aluminum arsenide in F4̄3m, No. 216, relaxed (111)[112̄] shear, constant hydrostatic P = 4 GPa, stress and strain measured from the pressurized state
functional: r²SCAN
Al-As bond length (most elongated bond of this type) under a shear strain of 17.5%: 2.435 angstrom
Al-As bond length (most elongated bond of this type) under a shear strain of 21%: 2.442 angstrom
Al-As bond length (most elongated bond of this type) under a shear strain of 24.5%: 2.448 angstrom
Al-As bond length (most elongated bond of this type) under a shear strain of 28%: 2.456 angstrom
Al-As bond length (most elongated bond of this type) under a shear strain of 31.5%: 2.464 angstrom
Al-As bond length (most elongated bond of this type) under a shear strain of 35%: 2.471 angstrom